Computed values

r²SCAN+rVV10 run on isolated slab with 6 metal-atom layers built from bulk ferroelectric Pca21 Hf0.5Zr0.5O2 in the (010) orientation, polar direction c, Hf/Zr/Hf/Zr plane sequence, each surface loses 1 O and gains as many NH per 27 Å² cell (remark: not checked against measurements; sensitive to the arrangement of H) finished: effective coordination number in cation layer 1 (counted from the face with the higher vacuum level) = 5.1, effective coordination number in cation layer 2 (counted from the face with the higher vacuum level) = 6.1, effective coordination number in cation layer 3 (counted from the face with the higher vacuum level) = 6.8, effective coordination number in cation layer 4 (counted from the face with the higher vacuum level) = 6.8, effective coordination number in cation layer 5 (counted from the face with the higher vacuum level) = 6.0, effective coordination number in cation layer 6 (counted from the face with the higher vacuum level) = 5.0
r²SCAN+rVV10 run on unsupported 7-cation-layer ZrO2 (100) slab cleaved from the monoclinic P21/c phase, without adsorbed species (remark: not checked against measurements) finished: effective coordination number in cation layer 1 (counted from the face with the higher vacuum level) = 5.2, effective coordination number in cation layer 2 (counted from the face with the higher vacuum level) = 6.7, effective coordination number in cation layer 3 (counted from the face with the higher vacuum level) = 6.7, effective coordination number in cation layer 4 (counted from the face with the higher vacuum level) = 6.7, effective coordination number in cation layer 5 (counted from the face with the higher vacuum level) = 6.8, effective coordination number in cation layer 6 (counted from the face with the higher vacuum level) = 6.8
r²SCAN+rVV10 run on a free-standing (100) film of 2 cation layers cut from polar orthorhombic (Pca21) HfO2, polar axis c, with 2 H2O taken up on each face per 25 Å² cell (remark: not checked against measurements) finished: effective coordination number in cation layer 1 (counted from the surface, mean of both faces) = 6.5
r²SCAN+rVV10 run on substrate-free ultrathin film of anatase-type TiO2 (parent space group I41/amd, (001) orientation, 8 cation layers), without adsorbed species (remark: not checked against measurements) finished: effective coordination number in cation layer 1 (counted from the surface, mean of both faces) = 4.2, effective coordination number in cation layer 2 (counted from the surface, mean of both faces) = 6.0, effective coordination number in cation layer 3 (counted from the surface, mean of both faces) = 6.0, effective coordination number in cation layer 4 (counted from the surface, mean of both faces) = 6.0